Crystal; Symmetry; Case; measured; Functional; Remark; Result
Hf4TiCrN6; Cmmm; -; -; PBE; -; mean distance from Cr to its 6 nearest neighbours 2.222 Å
copper zinc sulfide CuZnS2; P3m1, trigonal; Au on the Cu site (Au_Cu), under +2% of biaxial strain in the (0001) plane, 1 in 9; -; r²SCAN+SOC; doubtful: it includes the strain energy of another functional's geometry; substitution energy 0.83 eV
α-Zr; P63/mmc; (11-20) surface, 4.8 Å film; -; BLYP; -; density of states within about 0.4 eV of the Fermi level 1.700 states/eV per atom
Ta-In-Sn compound Ta6InSn; Pm-3, cubic; neutral antisite In on the Ta sublattice (In_Ta), 32-atom cell, from the pure elements; -; PBE; -; formation energy 0.41 eV
zinc blende GaP; -; -; formation enthalpy = -24.4 kcal/mol (sphalerite, 298 K, dissociation pressure); PBE+D3(BJ); doubtful: it includes the strain energy of another functional's geometry; formation energy -0.40 eV per atom
indium aluminum oxide InAl3O6; R3, rhombohedral; Cd on the In site (Cd_In), 1 in 4; -; PBEsol; -; "net spin moment of the cell 1 μB; largest spin moment on one atom 0.100 μB"
InBAs2; R3m, rhombohedral; (11-20) surface, 7.5 Å film; -; LDA; -; surface energy 0.29 J/m²
manganese sulfide MnS2; P-1, triclinic; freestanding sheet, 2 layers; -; PBE+D3(BJ); -; cleavage energy 0.46 J/m²
hafnium selenide HfSe2; -; vanadium on the Hf site in a sheet, 1 in 12; -; r2SCAN; -; largest spin moment on one atom 1.491 μB
hafnon (HfSiO4); -; In on the Hf site (In_Hf), 1 in 6; -; r²SCAN+rVV10; doubtful: the moment doesn't fit the electron count, so bands are partly filled on this k-mesh; "net spin moment of the cell 0.698 μB; largest spin moment on one atom 0.047 μB"
TiSi4C5; R3m, rhombohedral; Al on the Si site (Al_Si) (site 2 of 4), 1 in 16; -; r2SCAN; -; "lattice constant a 3.122 Å; lattice constant c 38.95 Å; mean distance from the doped site to its 4 nearest neighbours 1.994 Å; change in volume per atom 0.856 %"
HfSSe; P3m1, trigonal; freestanding sheet, 5 layers; -; vdW-DF-cx; doubtful; electron affinity 4.98 eV
rutile-type SiO2; -; (001) surface, 4.0 Å film; SiO2 (phase not stated): mean surface energy = 0.3 J/m²; PBEsol; -; surface energy 3.16 J/m²
In3Al3SbP2As3; P31m, trigonal; (10-10) surface, 18.6 Å film; -; PBE; -; ionization energy 4.80 eV
Pt-Ni-Al compound PtNiAl3; P3m1, trigonal; (11-20) surface, 4.1 Å film; -; r²SCAN+rVV10; doubtful: it includes the strain energy of another functional's geometry; surface energy 1.89 J/m²
Ga2In2AsSb3; Cm, monoclinic; -; -; PET-OMat-S (machine-learned potential); -; bulk modulus 43 GPa
tin platinum sulfide SnPt3S8; P-3m1, trigonal; freestanding sheet, 1 layer; -; HSE06; -; ionization energy 6.86 eV
HfNCl; Pmmn, orthorhombic; freestanding sheet, 1 layer; -; PET-OMat-S+D3(BJ) (machine-learned potential); -; formation energy -2.03 eV per atom
titanium vanadium oxide TiVO4; Cmmm, orthorhombic; (100) surface, 9.7 Å film; -; PBE; -; magnetic moment 0.16 μB per atom
α-MoSi2; I4/mmm, tetragonal; -; -; LDA; -; density of states within about 0.2 eV of the Fermi level 0.086 states/eV per atom
scandium niobium ruthenium silicide ScNbRu2Si2; Pmn2_1, orthorhombic; -; -; r2SCAN; -; formation energy -0.83 eV per atom
ε-GaTe; P-6m2, hexagonal; Zn on the Ga site (Zn_Ga) (site 1 of 2), 1 in 16; -; PBE+D3(BJ); -; substitution energy 0.31 eV
Ni3Al4; C2/m; -; -; MEAM (force field); doubtful: it relaxed to a cell whose proportions differ from the given one's by over 8%; volume 14.0 Å³ per atom
Ag-Pb compound AgPb; Pm-3m, cubic; (110) surface, 10.3 Å film; -; r2SCAN; doubtful: it includes the strain energy of another functional's geometry; surface energy 0.51 J/m²